{"formula": "Fr₂KLuI₆ (francium potassium lutetium iodide)", "sg": "Fm-3m", "xc": "r2SCAN", "mean atomic volume [Å3/atom]": 50}
{"formula": "Ag2 Hg1 S1 Sn1 Te3", "sg": "Cm", "xc": "SG4", "computed energy band gap [eV]": 0.0}
{"formula": "Ti₃Ni intermetallic", "sg": "Pm-3n", "xc": "HISS", "computed energy band gap [eV]": 0.0}
{"formula": "Ti2CoRuPt2Al2", "sg": "C222", "xc": "LDA", "DOS near EF (about ±0.4 eV) [states/eV per atom]": 0.661, "electron spin polarization in an energy window around EF [%]": 0.68, "maximum site-projected spin moment [Bohr magnetons]": 0.704}
{"formula": "Au1 Cu2 In2 Pd1 Zr2", "sg": "P-4m2", "xc": "PBEsol", "bulk modulus K [GPa]": 142}
{"formula": "TiPt2S3Se3", "sg": "Cm", "xc": "rVV10", "mean atomic volume [Å3/atom]": 21}
{"formula": "Nb₃Co intermetallic", "sg": "Fm-3m", "xc": "LDA", "elastic stiffness coefficient c44 [GPa]": 71.65, "Poisson's ratio (Hill)": 0.327, "longitudinal sound velocity vl (polycrystalline) [km/s]": 5.944, "shear sound speed (polycrystalline) [km/s]": 3.011, "θD^el [K]": 405.8}
{"formula": "PtZn₃ intermetallic", "sg": "I4/mmm", "xc": "PBEsol", "phonon-limited basal-plane resistivity at 300 K [μΩ-cm]": 8.250, "ρph(300 K) along c [μΩ-cm]": 14.71, "EPC constant λ": 0.342, "electron mean free path λ (300 K) [nm]": 12.61}